Compound & Symmetry & System & Functional & Remark & Result & lab value \\
\hline
Sc3InO6 & Ia-3 & - & r2SCAN meta-GGA & - & net magnetic moment μ 0.00 μB/atom & - \\
FeTaN2 & P63/mmc & - & r2SCAN meta-GGA & - & ΔE$_{f}$ -0.69 eV per atom & - \\
KAs$_{8}$O$_{12}$(AsF$_{6}$) & Pmmm & (010) facet & r2SCAN meta-GGA & may be polar & γ$_{surf}$ 0.79 J m⁻² & - \\
P$_{4}$S$_{6}$ & F$\bar{4}$3m & - & HSE06 hybrid DFT & - & n-type Fermi surface complexity factor N$_{v}$*K* from HSE06 5.5; smallest principal electron effective mass (HSE06) 0.60 m0; m$_{e}$* (HSE06, heaviest direction) 0.60 m0; smallest HSE06-calculated vertical energy difference between the electron band and the next band near the CB edge 0.08 eV; assured electron complexity factor (HSE06) 5.5; assured conduction-band density of states effective mass at the HSE06 level 1.88 m0 & - \\
Cd4Te3S & Pmm2 & - & strained cells' levels (r2SCAN, without spin-orbit coupling) & - & deformation potential constant for holes 2.1 eV & - \\
ordered Cd$_{0.125}$Zn$_{0.875}$Se & F$\bar{4}$3m & - & perturbation theory (r2SCAN) & - & AMSET input high-frequency relative permittivity 6.4 & - \\
rhombohedral Al$_{4}$C$_{3}$ & - & - & PBEsol, with HSE06's band energies & - & n-type Seebeck coefficient magnitude predicted by that model for 10¹⁸ carriers/cm³ 470 μV/K; m*$_{DOS}$ (electrons, HSE06 bands) 0.97 m0; product of the electron mobility and the 3/2 power of the relative DOS effective mass 280 cm²/Vs & - \\
Y2Rh2O7 & Fd-3m & - & revTPSS & the magnetic order is undecided & net magnetic moment μ 0.18 μB/atom & - \\
In(OH)$_{3}$ & R$\bar{3}$ & - & HSE06 hybrid DFT & - & calculated minimum direct band gap 4.76 eV & In(OH)3 (Im-3): band gap 5.15 eV \\
Hg4Ga2Te6IBr & P1 & temperature: 300 & r2SCAN+rVV10 & - & lattice thermal conductivity along the c axis at 300 K (BTE, r2SCAN) 0.50 W m-1 K-1 & - \\
Na$_{2}$CaCrRe$_{2}$B$_{6}$P$_{12}$ & Cm & temperature: 300 & Boltzmann equation in r2SCAN & - & orientation-averaged phonon thermal conductivity at 300 K from r²SCAN Boltzmann transport calculations 16.66 W m-1 K-1; lowest directional κ$_{L}$ at 300 K (r2SCAN) 4.61 W m-1 K-1; κ$_{L}$,max/κ$_{L}$,min (r2SCAN, 300 K) 5.1; mean fractional phonon linewidth ⟨Γ/ω⟩ at T = 300 K from r²SCAN 0.4 %; Wigner coherence term as a fraction of the total lattice thermal conductivity at 300 K (r2SCAN, Boltzmann transport) 1.83 % & - \\
Cu2MgSnS4 & I-42m & - & an optimally tuned hybrid (PBE-based, with a spin-orbit correction) & - & calculated difference between the minimum direct gap and the fundamental gap with the optimally tuned hybrid functional 0.00 eV & - \\